DFT results

HSE06 on r²SCAN geometries gives a Zn atom (bonded to 5 O; 3.61 Å from the defect) at interstitial H (charge -1; as a hydroxyl; nearest metals Zn at 2.3 Å, Zn at 2.4 Å, Ga at 2.6 Å, In at 2.6 Å and In at 3.0 Å) in amorphous In-Ga-Zn oxide (In:Ga:Zn = 1:3:2) (remark: such values missed their lab check; a learned potential made the glass; metals trap two of the electrons, and in HSE06 such forms are almost never as stable as charge +1; the sign means little, as η is near 1) a ⁶⁷Zn quadrupolar coupling constant C_Q of 10.9 MHz. LAK on r²SCAN geometries gives a Zn atom (bonded to 4 O; 3.18 Å from the defect) at an O vacancy (charge +2; the missing O was bonded to 1 In and 3 Zn; nearest metals Zn at 2.0 Å, Zn at 2.5 Å, In at 2.5 Å, Zn at 2.9 Å and Zn at 3.2 Å) in amorphous InGaZnO4 of low density (4.75 g/cm³) (remark: such values missed their lab check; a learned potential made the glass) a ⁶⁷Zn quadrupolar coupling constant C_Q of 38.4 MHz. HSE06 on r²SCAN geometries predicts that a Zn atom (bonded to 4 O at 1.91 to 2.07 Å) in amorphous In-Ga-Zn oxide (In:Ga:Zn = 1:1:4) (defect-free, quenched sample 6) (remark: such values missed their lab check; a learned potential made the glass) has a ⁶⁷Zn quadrupolar coupling constant C_Q of 21.7 MHz. r²SCAN predicts that a Zn atom (bonded to 4 O at 1.86 to 2.06 Å) in non-crystalline In–Ga–Zn oxide with [In]:[Ga]:[Zn] = 2:1:3 (defect-free, melt-quenched sample 6) (remark: such values missed their lab check; a learned potential made the glass) has a ⁶⁷Zn quadrupolar coupling constant C_Q of -21.8 MHz and an asymmetry parameter of the nuclear quadrupole interaction of 0.35. HSE06 on r²SCAN geometries predicts that a Zn atom (bonded to 4 O; 3.60 Å from the defect) at an O vacancy holding one H (charge +1; as H on metal; the missing O was bonded to 1 Ga and 2 Zn; nearest metals Zn at 1.7 Å, Zn at 1.8 Å, Ga at 2.9 Å, Zn at 3.0 Å and Zn at 3.5 Å) in gallium zinc oxide (amorphous, 1 Ga per 5 Zn) (remark: such values missed their lab check; a learned potential made the glass) has a ⁶⁷Zn quadrupolar coupling constant C_Q of 22.2 MHz. r²SCAN predicts that a Zn atom (bonded to 4 O; 3.46 Å from the defect) at an O vacancy (charge 0; the missing O was bonded to 1 Ga and 3 Zn; nearest metals Zn at 1.5 Å, Ga at 1.6 Å, Zn at 2.0 Å, Zn at 2.7 Å and Zn at 3.5 Å) in non-crystalline In–Ga–Zn oxide with [In]:[Ga]:[Zn] = 1:3:6 (remark: such values missed their lab check; a learned potential made the glass) has a ⁶⁷Zn quadrupolar coupling constant C_Q of 14.0 MHz and an asymmetry parameter of the nuclear quadrupole interaction of 0.82. LAK on r²SCAN geometries gives a Zn atom (bonded to 4 O; 3.31 Å from the defect) at an O vacancy with one H 3.4 Å away (charge -1; as H on metal; the missing O was bonded to 1 Ga and 3 Zn; the metals nearest to the vacant site are Zn at 1.5 Å, Ga at 1.6 Å, Zn at 2.8 Å, Zn at 3.3 Å and Zn at 3.4 Å) in non-crystalline In–Ga–Zn oxide with [In]:[Ga]:[Zn] = 1:1:2 (remark: such values missed their lab check; a learned potential made the glass; metals trap two of the electrons, and in HSE06 such forms are almost never as stable as charge +1) a ⁶⁷Zn quadrupolar coupling constant C_Q of 23.3 MHz. r²SCAN gives a Zn atom (bonded to 4 O; to 5 O without the defect; 3.08 Å from the defect) at an O vacancy holding two H (charge +2; as one H on metal and a hydroxyl; the missing O was bonded to 4 Zn; nearest metals Zn at 1.9 Å, Zn at 1.9 Å, Zn at 2.0 Å, Zn at 2.0 Å and Ga at 3.6 Å) in non-crystalline In–Ga–Zn oxide with [In]:[Ga]:[Zn] = 5:1:6 (remark: such values missed their lab check; a learned potential made the glass) a ⁶⁷Zn quadrupolar coupling constant C_Q of 32.7 MHz and an asymmetry parameter of the nuclear quadrupole interaction of 0.63. LAK on r²SCAN geometries predicts that a Zn atom (bonded to 4 O; 3.69 Å from the defect) at an O vacancy (charge 0; the missing O was bonded to 2 In and 1 Zn; nearest metals Zn at 1.2 Å, In at 1.9 Å, In at 2.1 Å, Zn at 3.2 Å and Zn at 3.4 Å) in indium zinc oxide (amorphous, 1 In per 3 Zn) (remark: such values missed their lab check; a learned potential made the glass; the sign means little, as η is near 1) has a ⁶⁷Zn quadrupolar coupling constant C_Q of -23.8 MHz. HSE06 on r²SCAN geometries predicts that a Zn atom (neighbours O at 1.87, 1.96, 2.05 and 2.07 Å; nearest metal Ga at 2.89 Å; 2.5 Å from the defect) at interstitial H (charge +1; as a hydroxyl; nearest metals Zn at 2.5 Å, Zn at 2.5 Å, Zn at 2.5 Å, Zn at 2.8 Å and Zn at 2.8 Å) in amorphous Ga-Zn oxide (Ga:Zn = 1:2) (remark: such values missed their lab check; a learned potential made the glass) has a ⁶⁷Zn quadrupolar coupling constant C_Q of -30.3 MHz and an asymmetry parameter of the nuclear quadrupole interaction of 0.03. LAK on r²SCAN geometries gives a Zn atom (neighbours O at 1.95, 1.99, 2.00 and 2.24 Å; nearest metal Zn at 2.76 Å; 3.96 Å from the defect) at an O vacancy (charge +2; the missing O was bonded to 2 Ga and 2 Zn; nearest metals Ga at 1.9 Å, Zn at 2.2 Å, Zn at 2.3 Å, Ga at 3.3 Å and Zn at 3.6 Å) in gallium zinc oxide (amorphous, 1 Ga per 1 Zn) (remark: such values missed their lab check; a learned potential made the glass; includes a lasting rearrangement of the glass; the sign means little, as η is near 1) a ⁶⁷Zn quadrupolar coupling constant C_Q of 24.4 MHz and an asymmetry parameter of the nuclear quadrupole interaction of 0.85. r²SCAN gives a Zn atom (bonded to 4 O; 3.94 Å from the defect) at an O vacancy (charge 0; the missing O was bonded to 1 In and 3 Zn; nearest metals Zn at 1.5 Å, Zn at 1.7 Å, Zn at 1.8 Å, In at 2.8 Å and In at 2.9 Å) in indium zinc oxide (amorphous, 1 In per 2 Zn) (remark: such values missed their lab check; a learned potential made the glass) a ⁶⁷Zn quadrupolar coupling constant C_Q of 22.8 MHz and an asymmetry parameter of the nuclear quadrupole interaction of 0.36. r²SCAN predicts that a Zn atom (bonded to 4 O; 3.80 Å from the defect) at an O vacancy holding one H (charge +1; as H on metal; the missing O was bonded to 3 Ga; nearest metals Ga at 1.7 Å, Ga at 2.3 Å, Ga at 2.5 Å, Ga at 2.9 Å and Ga at 3.3 Å) in gallium zinc oxide (amorphous, 5 Ga per 1 Zn) (remark: such values missed their lab check; a learned potential made the glass; the sign means little, as η is near 1) has a ⁶⁷Zn quadrupolar coupling constant C_Q of 15.3 MHz and an asymmetry parameter of the nuclear quadrupole interaction of 0.91. HSE06 on r²SCAN geometries gives a Zn atom (bonded to 5 O; 3.94 Å from the defect) at an O vacancy holding one H (charge +1; as H on metal; the missing O was bonded to 1 In, 2 Ga and 1 Zn; nearest metals Ga at 2.0 Å, Zn at 2.1 Å, In at 2.3 Å, Ga at 2.4 Å and Ga at 3.4 Å) in amorphous In-Ga-Zn oxide (In:Ga:Zn = 2:3:1) (remark: such values missed their lab check; a learned potential made the glass; includes a lasting rearrangement of the glass) a ⁶⁷Zn quadrupolar coupling constant C_Q of 20.2 MHz. HSE06 on r²SCAN geometries predicts that a Zn atom (bonded to 4 O; 3.81 Å from the defect) at an O vacancy (charge 0; the missing O was bonded to 4 In; nearest metals In at 1.8 Å, In at 1.9 Å, In at 2.3 Å, In at 2.8 Å and Zn at 3.8 Å) in amorphous In-Ga-Zn oxide (In:Ga:Zn = 3:1:1) (remark: such values missed their lab check; a learned potential made the glass; the structure isn't a minimum in HSE06; includes a lasting rearrangement of the glass) has a ⁶⁷Zn quadrupolar coupling constant C_Q of 11.6 MHz. r²SCAN gives a Zn atom (bonded to 3 O and 1 H; to 4 O without the defect; 1.65 Å from the defect) at an O vacancy holding two H (charge +2; as one H on metal and a hydroxyl; the missing O was bonded to 2 Ga and 1 Zn; nearest metals Zn at 1.7 Å, Ga at 1.8 Å, Ga at 3.1 Å, Ga at 3.3 Å and Ga at 3.3 Å) in gallium zinc oxide (amorphous, 2 Ga per 1 Zn) (remark: such values missed their lab check; a learned potential made the glass; includes a lasting rearrangement of the glass; the sign means little, as η is near 1) a ⁶⁷Zn quadrupolar coupling constant C_Q of 11.9 MHz and an asymmetry parameter of the nuclear quadrupole interaction of 0.90. HSE06 on r²SCAN geometries gives a Zn atom (bonded to 4 O; 3.71 Å from the defect) at interstitial H (charge +1; as a hydroxyl; nearest metals Zn at 2.2 Å, Zn at 2.4 Å, Zn at 2.5 Å, Zn at 2.6 Å and Zn at 3.0 Å) in amorphous In-Zn oxide (In:Zn = 1:5) (remark: such values missed their lab check; a learned potential made the glass; includes a lasting rearrangement of the glass) a ⁶⁷Zn quadrupolar coupling constant C_Q of 8.3 MHz. HSE06 on r²SCAN geometries gives a Zn atom (bonded to 5 O; 3.67 Å from the defect) at an O vacancy (charge +2; the missing O was bonded to 2 In, 1 Ga and 1 Zn; nearest metals Zn at 2.0 Å, Ga at 2.5 Å, In at 2.6 Å, In at 2.7 Å and Ga at 2.8 Å) in amorphous In-Ga-Zn oxide (In:Ga:Zn = 2:1:2) (remark: such values missed their lab check; a learned potential made the glass) a ⁶⁷Zn quadrupolar coupling constant C_Q of 22.1 MHz. HSE06 on r²SCAN geometries gives a Zn atom (bonded to 4 O; 2.43 Å from the defect) at interstitial H (charge -1; as a hydroxyl; nearest metals Zn at 2.4 Å, In at 2.6 Å, In at 2.7 Å, In at 3.0 Å and In at 3.3 Å) in non-crystalline In–Ga–Zn oxide with [In]:[Ga]:[Zn] = 4:1:1 (remark: such values missed their lab check; a learned potential made the glass; metals trap two of the electrons, and in HSE06 such forms are almost never as stable as charge +1; includes a lasting rearrangement of the glass) a ⁶⁷Zn quadrupolar coupling constant C_Q of 24.2 MHz. HSE06 on r²SCAN geometries gives a Zn atom (bonded to 4 O; 3.92 Å from the defect) at interstitial H (charge -1; as H on metal; nearest metals In at 1.8 Å, Ga at 1.9 Å, Ga at 2.7 Å, Ga at 3.2 Å and In at 3.2 Å) in non-crystalline In–Ga–Zn oxide with [In]:[Ga]:[Zn] = 2:1:1 (remark: such values missed their lab check; a learned potential made the glass; the structure isn't a minimum in HSE06; usually not the lowest form at this charge; includes a lasting rearrangement of the glass) a ⁶⁷Zn quadrupolar coupling constant C_Q of -23.1 MHz. HSE06 on r²SCAN geometries predicts that a Zn atom (bonded to 4 O; 3.73 Å from the defect) at interstitial H (charge +1; as a hydroxyl; nearest metals Zn at 2.4 Å, In at 2.5 Å, Zn at 2.5 Å, In at 2.9 Å and Zn at 3.1 Å) in indium zinc oxide (amorphous, 2 In per 1 Zn) (remark: such values missed their lab check; a learned potential made the glass) has a ⁶⁷Zn quadrupolar coupling constant C_Q of 17.3 MHz. HSE06 on r²SCAN geometries gives a Zn atom (bonded to 4 O; 3.47 Å from the defect) at interstitial H (charge +1; as a hydroxyl; nearest metals In at 2.6 Å, Zn at 2.7 Å, In at 2.8 Å, Zn at 2.9 Å and In at 3.0 Å) in non-crystalline In–Ga–Zn oxide with [In]:[Ga]:[Zn] = 1:2:1 (remark: such values missed their lab check; a learned potential made the glass) a ⁶⁷Zn quadrupolar coupling constant C_Q of -26.0 MHz. HSE06 on r²SCAN geometries predicts that a Zn atom (bonded to 4 O; to 5 O without the defect; 2.06 Å from the defect) at an O vacancy (charge 0; the missing O was bonded to 2 In and 2 Zn; nearest metals Zn at 1.8 Å, In at 1.9 Å, Zn at 2.1 Å, In at 2.4 Å and Ga at 3.4 Å) in non-crystalline In–Ga–Zn oxide with [In]:[Ga]:[Zn] = 4:2:3 (remark: such values missed their lab check; a learned potential made the glass) has a ⁶⁷Zn quadrupolar coupling constant C_Q of 24.4 MHz. LAK on r²SCAN geometries predicts that a Zn atom (bonded to 4 O; 2.89 Å from the defect) at an O vacancy (charge 0; the missing O was bonded to 1 In and 3 Zn; nearest metals In at 1.5 Å, Zn at 1.9 Å, Zn at 2.2 Å, Zn at 2.9 Å and Zn at 3.3 Å) in indium zinc oxide (amorphous, 1 In per 1 Zn) (remark: such values missed their lab check; a learned potential made the glass) has a ⁶⁷Zn quadrupolar coupling constant C_Q of 48.7 MHz.